rhombohedral Hg<sub>2</sub>STe (space group R3m) by r2SCAN meta-GGA => lowest optical phonon at the zone centre (negative if imaginary) 14.46 cm⁻¹
orthorhombic YSeI (space group Pmmn) by MACE-MPA-0+D3(BJ) (machine-learned potential) => lowest optical phonon at the zone centre (negative if imaginary) 40.63 cm⁻¹
rhombohedral Ta-Mo compound Ta<sub>5</sub>Mo<sub>2</sub> (space group R-3m) by PET-OMAD-S (machine-learned potential) => lowest optical phonon at the zone centre (negative if imaginary) 99.65 cm⁻¹
tetragonal Ba-Mg-Al-Sn compound BaMgAlSn<sub>2</sub> (space group I-4m2) by r2SCAN meta-GGA => lowest optical phonon at the zone centre (negative if imaginary) 45.23 cm⁻¹
B1 PbSe, +0.5% (110) biaxial strain by vdW-DF-cx => lowest optical phonon at the zone centre (negative if imaginary) 57.48 cm⁻¹
monoclinic Cs-Rb-Ag-Bi compound Cs<sub>3</sub>RbAg<sub>2</sub>Bi<sub>2</sub> (space group Pm) by LC-ωPBE => lowest optical phonon at the zone centre (negative if imaginary) 34.29 cm⁻¹
cubic Mg-Ti-Ru-Ir compound MgTiRuIr (space group F-43m) by GGA-PBEsol => lowest optical phonon at the zone centre (negative if imaginary) 160.5 cm⁻¹
rhombohedral titanium gallium nitride Ti<sub>6</sub>GaN (space group R-3) by GGA-PBEsol => lowest optical phonon at the zone centre (negative if imaginary) 102.3 cm⁻¹, resistivity from phonons at 300 K (in the basal plane) 114.5 μΩ cm, resistivity from phonons at 300 K (along c) 74.50 μΩ cm, electron-phonon coupling constant λ 0.512, electrons' mean free path at 300 K 1.734 nm
tetragonal copper zinc tin sulfide Cu<sub>2</sub>ZnSnS<sub>4</sub> (space group I-42m), uniaxially strained by +0.75% along [100] by N12 => lowest optical phonon at the zone centre (negative if imaginary) 78.34 cm⁻¹
GaBPSb (space group I212121) by MACE-MPA-0 (machine-learned potential) => lowest optical phonon at the zone centre (negative if imaginary) 77.11 cm⁻¹
rhombohedral gold indium selenide AuInSe<sub>2</sub> (space group R3m) by vdW-DF-cx => lowest optical phonon at the zone centre (negative if imaginary) 37.07 cm⁻¹
Cs4SiCN4 (space group C2/m) by r2SCAN meta-GGA => lowest optical phonon at the zone centre (negative if imaginary) 35.50 cm⁻¹, mean electronic relative permittivity 3.144, long-wavelength refractive index (mean over directions) 1.773
trigonal AcF<sub>2</sub>I (space group P-3m1) by rVV10 => lowest optical phonon at the zone centre (negative if imaginary) 34.76 cm⁻¹
cubic zinc titanium fluoride ZnTiF<sub>6</sub> (space group Fm-3m), -1.5% (001) biaxial strain by r2SCAN meta-GGA => lowest optical phonon at the zone centre (negative if imaginary) -85.62 cm⁻¹, mean electronic relative permittivity 2.380, long-wavelength refractive index (mean over directions) 1.543, birefringence (extraordinary less ordinary index) 0.003
Ca4As2BrI (space group R-3m), +3% shear strain between [11-20] and [1-100] by GGA-PBEsol => lowest optical phonon at the zone centre (negative if imaginary) 42.14 cm⁻¹, mean electronic relative permittivity 6.416, long-wavelength refractive index (mean over directions) 2.533
tetragonal Ni-Cu-Sn compound Ni<sub>2</sub>CuSn (space group I4/mmm) by GGA-PBEsol => lowest optical phonon at the zone centre (negative if imaginary) 149.8 cm⁻¹, resistivity from phonons at 300 K (in the basal plane) 8.879 μΩ cm, resistivity from phonons at 300 K (along c) 5.676 μΩ cm, electron-phonon coupling constant λ 0.250, electrons' mean free path at 300 K 12.62 nm
Ti2CuAl3 (space group R-3m), +2.25% biaxial strain in the (11-20) plane by GGA-PBEsol => lowest optical phonon at the zone centre (negative if imaginary) 107.9 cm⁻¹
Mg4GeSe5 (space group I4/m) by r2SCAN meta-GGA => lowest optical phonon at the zone centre (negative if imaginary) -51.26 cm⁻¹
tetragonal Zr-Pd compound ZrPd<sub>3</sub> (space group I4/mmm) by HSE06 hybrid DFT => lowest optical phonon at the zone centre (negative if imaginary) 134.4 cm⁻¹
rhombohedral francium yttrium selenide FrYSe<sub>2</sub> (space group R-3m) by r2SCAN meta-GGA => lowest optical phonon at the zone centre (negative if imaginary) 47.48 cm⁻¹
hexagonal Sc-Nb-Zr compound ScNb<sub>3</sub>Zr<sub>2</sub> (space group P-62m), lattice fixed to that of ScHf<sub>3</sub>Zr<sub>2</sub> by SevenNet-l3i5 (machine-learned potential) => lowest optical phonon at the zone centre (negative if imaginary) 54.10 cm⁻¹
monoclinic barium molybdenum oxide Ba<sub>3</sub>MoO<sub>6</sub> (space group C2/m) by r2SCAN meta-GGA => lowest optical phonon at the zone centre (negative if imaginary) 68.34 cm⁻¹, mean electronic relative permittivity 4.468, long-wavelength refractive index (mean over directions) 2.114
tetragonal V-Mn compound VMn<sub>2</sub> (space group I4/mmm) by HISS => lowest optical phonon at the zone centre (negative if imaginary) 229.3 cm⁻¹
anti-CdI2-type Ti2O (space group P-3m1), +1% uniaxial strain along [1-100] by HSE06 hybrid DFT => lowest optical phonon at the zone centre (negative if imaginary) 178.6 cm⁻¹
hexagonal Hf<sub>4</sub>CuN<sub>2</sub>S (space group P-6m2) by PET-OMat-S (machine-learned potential) => lowest optical phonon at the zone centre (negative if imaginary) 57.29 cm⁻¹
tetragonal Mg-Co compound MgCo (space group P4/mmm) by HSEsol => lowest optical phonon at the zone centre (negative if imaginary) 238.0 cm⁻¹
monoclinic HfTiS<sub>2</sub>Se<sub>2</sub> (space group C2/m) by rVV10 => lowest optical phonon at the zone centre (negative if imaginary) -103.7 cm⁻¹
rhombohedral strontium calcium bismuth bromide SrCaBiBr (space group R3m) by PET-MAD-S 1.6+D3(BJ) (machine-learned potential) => lowest optical phonon at the zone centre (negative if imaginary) 57.79 cm⁻¹
8H-ZnS, -1.2% (10-10) biaxial strain by GGA-PBEsol => lowest optical phonon at the zone centre (negative if imaginary) 32.46 cm⁻¹
trigonal P<sub>2</sub>O<sub>2</sub>S (space group P-3m1) by MACE-MPA-0 (machine-learned potential) (remark: doubtful: it relaxed to a cell whose proportions differ from the given one's by over 8%) => lowest optical phonon at the zone centre (negative if imaginary) -100.5 cm⁻¹
β-SrCN<sub>2</sub>, at 6 gigapascals by GGA-PBEsol => lowest optical phonon at the zone centre (negative if imaginary) 244.6 cm⁻¹
orthorhombic zirconium sulfide ZrS<sub>2</sub> (space group Pbca) by PET-MAD-S 1.6 (machine-learned potential) => lowest optical phonon at the zone centre (negative if imaginary) 65.05 cm⁻¹